{"compound": "bare W(110)", "system": "reaction Hf(NMe2)4 → C8H23HfN4* + H* (by C-H scission; Hf(NMe2)4 = tetrakis(dimethylamido)hafnium) at a full inhibitor layer of methanethiol (bound by MeSH → CH3S* + ½ H2; 8.1 per nm²), 1.48 nm² cell, gas at 10 Pa", "method": "transition-state theory on r²SCAN+rVV10", "remark": "not checked against measurements; with estimated vibrations", "Arrhenius activation energy of the reaction from the adsorbed state at 250 °C [eV]": 3.20, "log10 A (s⁻¹), reaction from the adsorbed state, 250 °C": 8.5, "log10 of the rate constant from the adsorbed state in s⁻¹ at 250 °C": -22.3, "base-10 logarithm of the reactive sticking coefficient, 250 °C": -34.9}
{"compound": "monoclinic HfO2, space group P21/c", "system": "coherent with the (001) plane of the polar phase at +3% biaxial strain, in its own most stable orientation", "method": "r²SCAN+rVV10", "effective CN of Hf": 6.7, "average bond length of Hf [angstrom]": 2.131, "effective CN of O": 3.4, "average bond length of O [angstrom]": 2.133}
{"compound": "reaction Ti(N(CH3)2)3Cp(g) + 13/2 [AlH(CH3)2]2(g) → Al3Ti(s) + Al(CH3)2Cp(g) + 9 Al(CH3)3(g) + 3 HCN(g) + 19/2 H2(g)", "method": "ωB97M-V with measured sublimation enthalpies and rev-vdW-DF2's formation energy of the solid", "remark": "this method missed its lab check", "ΔHr at 298 K [eV]": 8.16}
{"compound": "molybdenum monophosphide", "space_group": "P-6m2", "system": "free-standing 0.48 nm thick (0001) film, 3 atomic planes, both outermost planes P, [11-20] transport at 300 K, from projections onto atom-centered spheres", "method": "r2SCAN meta-GGA", "remark": "a lower magnetic state may have been missed", "fraction of the ballistic conductance carried by layer 1 from the top (P) [%]": 23.9, "fraction of the ballistic conductance carried by layer 2 from the top (Mo) [%]": 52.1}
{"compound": "amorphous In-Ga-Zn oxide (In:Ga:Zn = 3:2:1)", "system": "O atom (neighbours Zn at 2.01 Å (which has 4 O), In at 2.14 Å (6 O), In at 2.16 Å (5 O), Ga at 2.32 Å (4 O); 2.41 Å from the defect) at an O vacancy (charge +1; the missing O was bonded to 1 In, 1 Ga and 2 Zn; nearest metals Ga at 1.9 Å, Zn at 2.2 Å, Zn at 2.2 Å, In at 2.4 Å and In at 3.5 Å)", "method": "LAK on r²SCAN geometries", "remark": "a learned potential made the glass; it may ionize in a larger cell; this form is never the stable one in HSE06", "s-orbital spin population in the atom's PAW sphere [electrons]": 0.009, "p-orbital spin population in the atom's PAW sphere [electrons]": 0.085}
{"compound": "amorphous Al2O3 with 7.2 OH per nm²", "system": "reaction O-[C6H15Si]* + MoO2Cl2 → O-MoOCl2(O[C6H15Si])* at a full inhibitor layer of butyl(dimethylamino)dimethylsilane (bound by SiMe2(nBu)(NMe2) + H* → SiC6H15* + C2H7N; 2.7 per nm²), less one molecule per cell,, 1.11 nm² cell, gas at 10 Pa", "method": "transition-state theory on ωB97M-V//r²SCAN+rVV10", "remark": "not checked against measurements; an unconfirmed saddle; one patch of a glass that a learned potential made; the product can fall back, so it assumes a further step that takes 1 s; the reference layer relaxed to a lower form; the slab has a lower form; with estimated vibrations", "log₁₀ of the net reaction rate per surface site (s⁻¹) at 250 °C, side reactions ignored": -3.2, "log₁₀ of the net reaction rate per surface site (s⁻¹) at 400 °C, side reactions ignored": -4.4, "log₁₀ of the net reaction rate per surface site (s⁻¹) at 550 °C, side reactions ignored": -6.2}
{"compound": "a-InGaZnO4 obtained at a quenching rate of 270 K ps⁻¹", "system": "O atom (bonded to 1 Ga and 3 Zn; 3.20 Å from the defect) at an O vacancy (charge +2; the missing O was bonded to 1 In, 1 Ga and 2 Zn; nearest metals Ga at 2.2 Å, In at 2.4 Å, Zn at 2.7 Å, Zn at 2.9 Å and Ga at 3.3 Å)", "method": "LAK on r²SCAN geometries", "remark": "such values missed their lab check; a learned potential made the glass", "¹⁷O NMR quadrupolar coupling parameter C_Q [MHz]": -2.97}
{"compound": "loss of one N atom from adsorbed CH3C(CH2)(CH3)N to the surface, forming CH3C(CH2)CH3* and N*, on Al-terminated Al3Ta(110)", "method": "r²SCAN+rVV10//rev-vdW-DF2", "remark": "the same calculation in rev-vdW-DF2 missed its lab check", "forward activation barrier from the adsorbed reactant [eV]": 0.79}
{"compound": "reaction SeOBr2(g) + e⁻ → SeBr2⁻(g) + O(g)", "method": "r²SCAN-D4//ωB97X-D3(BJ)", "remark": "not checked against measurements", "thermochemical threshold at 0 K [eV]": 1.19}
{"compound": "F occupying the oxygen site in a-Ga2O3", "method": "r2SCAN meta-GGA", "remark": "a learned potential made the glass; not checked against measurements", "site-to-site standard deviation of the +1/-1 thermodynamic transition level [eV]": 0.20}
{"compound": "interstitial O near the interface of amorphous Al2O3 on amorphous InGaZnO4", "system": "3.9 Å into the amorphous InGaZnO4 from interface 1, bonded to 1 Ga + 2 O at charge +2, bonded to 1 Ga + 2 In at charge -2", "method": "HSE06 hybrid DFT", "remark": "one site in one model", "spin-only total magnetic moment of the supercell, charge state 0 [μB]": 0.00, "shortest bond length of the O atom, to O, charge state 0 [angstrom]": 1.456, "Q(O) from IAO analysis, charge state 0 [e]": -0.44}
{"compound": "the reaction CH4* → CH3* + H* on Si-terminated NiSi2(111)", "method": "RPBE//rev-vdW-DF2", "remark": "not checked against measurements", "reaction energy for separately adsorbed reactants and products [eV]": -0.19}
{"compound": "the gas-phase ion-pair formation e⁻ + Se(vinyl)Cl → Se(vinyl)⁺ (rearranged) + Cl⁻ + e⁻", "method": "ωB97M-V//ωB97X-D3(BJ)", "remark": "not checked against measurements; a ground state's spin is unsure", "thermochemical threshold at 0 K [eV]": 7.49}
{"compound": "reaction TaCl3Br2⁺(g, rearranged) → TaCl2Br2⁺(g) + Cl(g)", "method": "ωB97M-V//ωB97X-D3(BJ)", "remark": "not checked against measurements", "energy change on dissociation at 0 K [eV]": 1.13}
{"compound": "Ru_n cluster (n = 4) on a clean wurtzite ZnO(10-10) slab", "system": "lowest-lying isomer found, unreacted with the support", "method": "HSE06+D3(BJ)//r²SCAN+rVV10", "remark": "the same calculation in r2SCAN+rVV10 missed its lab check; rests on an intact structure that is metastable against reacting with the surface; the program warned about an electronic state", "binding energy per atom relative to isolated adatoms (positive = bound) [eV]": 1.38, "energy required to break up into separate 2- and 2-atom clusters on the surface [eV]": 1.84}
{"compound": "otherwise H-terminated Si(110)", "system": "reaction GeH3Cl(g) → GeH3* + Cl* (dissociative adsorption) at two bonded surface atoms (bare Si and bare Si), surface supercell of 1.25 nm²", "method": "RPBE//r²SCAN+rVV10", "remark": "r2SCAN+rVV10 missed its lab check on barriers", "forward reaction barrier from the adsorbed state [eV]": 0.08, "TS energy vs. separated reactants [eV]": 0.21, "ΔE‡_rev [eV]": 2.06, "energetic span δE, max(Ej − Ei) with state j after state i [eV]": 0.21}